With HSE06, we obtain for Cd₃ZnS₃Te [P3m1] (at 4 GPa) a calculated Eg of 0.68 eV.